Simulation summary

Formula & Space group & System & Method & Remark & Result \\
\hline
BaZn$_{3}$Ga$_{4}$ & P4/mmm & germanium at the gallium position ($\mathrm{Ge_{Ga}}$), 1 out of 16 & BEEF-vdW & - & D(E) averaged from about 0.4 eV below to about 0.4 eV above E$_{F}$ 0.368 states/eV per atom \\
Pt$_{5}$Cu$_{7}$ & C2/m & - & HISS & - & D(E) averaged from about 0.4 eV below to about 0.4 eV above E$_{F}$ 0.313 states/eV per atom \\
Y3Zr3TaN8 & R-3m & neutral Y interstitial, 60-atom cell & DFT-PBEsol & doubtful & D(E) averaged from about 0.4 eV below to about 0.4 eV above E$_{F}$ 0.154 states/eV per atom \\
Ni3Fe & P63/mmc & Mn substituting for Fe, 1 in 6 & DFT-r2SCAN & - & D(E) averaged from about 0.4 eV below to about 0.4 eV above E$_{F}$ 0.606 states/eV per atom; spin polarization P close to the Fermi level -55.35 %; cell spin magnetic moment 32.08 Bohr magnetons; maximum spin magnetic moment on a single atom 3.642 Bohr magnetons \\
ScCu4ZnAl2 & P4/mmm & neutral Cu vacancy, 32-atom cell & HSE12s & - & D(E) averaged from about 0.4 eV below to about 0.4 eV above E$_{F}$ 0.272 states/eV per atom \\
Ru$_{2}$CoNi$_{2}$Al$_{5}$ & P4mm & neutral cobalt vacancy ($\mathrm{V_{Co}}$), 40-atom host supercell & r2SCAN+rVV10 & - & D(E) averaged from about 0.4 eV below to about 0.4 eV above E$_{F}$ 0.393 states/eV per atom; spin polarization P close to the Fermi level 3.68 %; cell spin magnetic moment 1.134 Bohr magnetons; maximum spin magnetic moment on a single atom 0.781 Bohr magnetons \\
La$_{6}$IrTe$_{2}$ & P31m & - & HSEsol & - & D(E) averaged from about 0.4 eV below to about 0.4 eV above E$_{F}$ 0.811 states/eV per atom \\
Mo8MgAl39 & C2 & - & vdW-DF3-opt2 & - & D(E) averaged from about 0.4 eV below to about 0.4 eV above E$_{F}$ 0.207 states/eV per atom \\
MgZrAu$_{6}$ & C2/m & hafnium at the zirconium position ($\mathrm{Hf_{Zr}}$), 1 out of 4 & DFT-r2SCAN & - & D(E) averaged from about 0.4 eV below to about 0.4 eV above E$_{F}$ 0.340 states/eV per atom \\
Pd6Sn2Te & P-62m & Ag substituting for Pd (13-fold site), 1 in 18 & r2SCAN+rVV10 & - & D(E) averaged from about 0.4 eV below to about 0.4 eV above E$_{F}$ 0.367 states/eV per atom \\
Pt$_{6}$S$_{7}$O & R32 & - & r2SCAN-L & - & D(E) averaged from about 0.4 eV below to about 0.4 eV above E$_{F}$ 1.008 states/eV per atom \\
Pt2Sn3 & P63/mmc & Rh substituting for Pt, 25% Rh & HSE03+SOC & - & D(E) averaged from about 0.4 eV below to about 0.4 eV above E$_{F}$ 0.275 states/eV per atom \\
Y6Te3Se2 & C2/m & neutral Se vacancy, 33-atom cell & DFT-r2SCAN & - & D(E) averaged from about 0.4 eV below to about 0.4 eV above E$_{F}$ 0.627 states/eV per atom \\
Sc2ZrGa9 & P4/mmm & - & SG4 & - & D(E) averaged from about 0.4 eV below to about 0.4 eV above E$_{F}$ 0.361 states/eV per atom \\
Au5Ag4Zn4 & P-1 & neutral Ag-on-Au antisite (next to 3 Ag, 4 Au and 5 Zn), 26-atom cell & r2SCAN+SOC & doubtful & D(E) averaged from about 0.4 eV below to about 0.4 eV above E$_{F}$ 0.297 states/eV per atom \\
Ru$_{3}$PtNi$_{3}$Ge$_{4}$ & P3m1 & - & HSE12s & - & D(E) averaged from about 0.4 eV below to about 0.4 eV above E$_{F}$ 0.520 states/eV per atom \\
HfNi6Sn & P4/mmm & neutral Sn-on-Hf antisite, 32-atom cell & MS-B86bl & - & D(E) averaged from about 0.4 eV below to about 0.4 eV above E$_{F}$ 0.654 states/eV per atom \\
Mg$_{3}$La$_{4}$Y & P4/mmm & strontium at the yttrium position ($\mathrm{Sr_{Y}}$), 1 out of 4 & DFT-r2SCAN & - & D(E) averaged from about 0.4 eV below to about 0.4 eV above E$_{F}$ 1.143 states/eV per atom \\
TaFeAs & Pnma & - & DFT-r2SCAN & - & D(E) averaged from about 0.4 eV below to about 0.4 eV above E$_{F}$ 0.463 states/eV per atom \\
AlGa & Amm2 & - & OFR2 & - & D(E) averaged from about 0.4 eV below to about 0.4 eV above E$_{F}$ 0.368 states/eV per atom \\
Ba$_{2}$Nb$_{5}$O$_{9}$ & P4/mmm & tantalum at the niobium position ($\mathrm{Ta_{Nb}}$) (5-fold site), 1 out of 10 & HISS & - & D(E) averaged from about 0.4 eV below to about 0.4 eV above E$_{F}$ 0.108 states/eV per atom \\
SrLaAg$_{10}$ & Pmmm & palladium at the silver position ($\mathrm{Pd_{Ag}}$) (site 2 of 5), 1 out of 20 & DFT-HSE06 & - & D(E) averaged from about 0.4 eV below to about 0.4 eV above E$_{F}$ 0.403 states/eV per atom \\
AgCu$_{4}$Al$_{3}$ & Pmma & neutral silver-on-aluminum antisite defect ($\mathrm{Ag_{Al}}$) (site 1 of 3), 32-atom host supercell & DFT-r2SCAN & - & D(E) averaged from about 0.4 eV below to about 0.4 eV above E$_{F}$ 0.225 states/eV per atom \\
Pd$_{5}$Ag$_{2}$ & C2/c & lead at the silver position ($\mathrm{Pb_{Ag}}$), 25% Pb-doped & DFT-HSE06 & - & D(E) averaged from about 0.4 eV below to about 0.4 eV above E$_{F}$ 0.543 states/eV per atom \\
Cr3Si-type V$_{3}$Ni & - & - & DFT-HSE06 & - & D(E) averaged from about 0.4 eV below to about 0.4 eV above E$_{F}$ 0.829 states/eV per atom \\
Sc4RuAg3 & P4/mmm & - & DFT-PBEsol & - & D(E) averaged from about 0.4 eV below to about 0.4 eV above E$_{F}$ 0.803 states/eV per atom \\
HfCoAl$_{2}$ & P4/mmm & neutral cobalt self-interstitial ($\mathrm{Co_{i}}$), 32-atom host supercell & DFT-HSE06 & - & D(E) averaged from about 0.4 eV below to about 0.4 eV above E$_{F}$ 0.336 states/eV per atom; spin polarization P close to the Fermi level -12.56 %; maximum spin magnetic moment on a single atom 1.543 Bohr magnetons \\
YRuAl$_{11}$ & C2/m & strontium at the yttrium position ($\mathrm{Sr_{Y}}$), 1 out of 4 & r2SCAN+SOC & - & D(E) averaged from about 0.4 eV below to about 0.4 eV above E$_{F}$ 0.376 states/eV per atom \\
Ti$_{3}$NbCo$_{2}$ & P4/mmm & - & WC & - & D(E) averaged from about 0.4 eV below to about 0.4 eV above E$_{F}$ 1.095 states/eV per atom \\
Ir$_{4}$Zn$_{3}$Si & I4/mmm & - & DFT-r2SCAN & - & D(E) averaged from about 0.4 eV below to about 0.4 eV above E$_{F}$ 0.270 states/eV per atom \\
LiIrF$_{6}$ & R$\bar{3}$ & calcium at the lithium position ($\mathrm{Ca_{Li}}$), 1 out of 4 & AM05 & - & D(E) averaged from about 0.4 eV below to about 0.4 eV above E$_{F}$ 0.664 states/eV per atom; spin polarization P close to the Fermi level -47.00 %; cell spin magnetic moment 5.129 Bohr magnetons; maximum spin magnetic moment on a single atom 1.064 Bohr magnetons \\
CuAl7 & P4/mmm & Co substituting for Cu, 1 in 4 & DFT-PBEsol & - & D(E) averaged from about 0.4 eV below to about 0.4 eV above E$_{F}$ 0.383 states/eV per atom \\